Computed values

Task: estimate the WC result for Ru substituting for Cd in CdSiP2 in I-42d (1 in 8) (remark: doubtful: it includes the strain energy of another functional's geometry).
Answer: substitution energy 1.22 eV

Q: What does DFT-HSE06 give for La₂Pt₂Au in P4/mbm, no. 127?
A: The computed band gap is 0.00 eV.

Task: estimate the DFT-HSE06 result for ordered Sc₂In₀.₅Ga₀.₅ in Amm2, no. 38.
Answer: density of states within about 0.4 eV of the Fermi level 0.919 states/eV per atom

Task: estimate the DFT-PBEsol result for V_N⁰ (site 7 of 7) in Ga₄Al₄N₇P in Cm, no. 8 (32-atom cell, from the pure elements).
Answer: formation energy 4.94 eV

Task: estimate the DFT-r2SCAN result for MgZn₂Al₂ in I4/mmm, no. 139.
Answer: density of states within about 0.2 eV of the Fermi level 0.239 states/eV per atom

Q: What does MACE-MPA-0 (machine-learned potential) give for the (10-10) surface of PdAuSb2 in P-3m1 (3.7 Å film)?
A: The surface energy is 0.36 J/m².

Task: estimate the DFT-r2SCAN result for Ag4Au4Al in Cm.
Answer: density 13.45 g/cm³, mean distance to the nearest neighbour 2.801 Å, lattice constant a 12.14 Å, lattice constant b 4.146 Å, lattice constant c 8.616 Å and β of the conventional cell 134.8 °

Q: What does DFT-r2SCAN give for Ga_Ta in TaSi₄C₅ in P3m1, no. 156 (1 in 4)?
A: The substitution energy is -0.31 eV.

Task: estimate the DFT-r2SCAN result for B_C (next to 1 Mo and 1 W) in La₂WMoC₃ in Cm, no. 8 (6.67% B).
Answer: lattice constant a 12.59 Å, lattice constant b 3.455 Å, lattice constant c 6.022 Å, mean distance from the doped site to its 2 nearest neighbours 2.156 Å and change in volume per atom 0.794 %

Q: What does DFT-r2SCAN give for Hf_Ti (7-fold site) in Ti₅Te₄ in I4/m, no. 87 (1 in 15)?
A: The density of states within about 0.4 eV of the Fermi level is 0.836 states/eV per atom.

Task: estimate the DFT-HSE06 result for Se_Sb (next to 3 Al, 1 In and 2 Sb) in In₂AlSb₃ in P1, no. 1 (1 in 18).
Answer: density of states within about 0.4 eV of the Fermi level 0.326 states/eV per atom

Q: What does DFT-HSE06 give for Ba₄SnF₁₀(101) surface in I4/m, no. 87 (10.3 Å film)?
A: The electron affinity is 0.73 eV.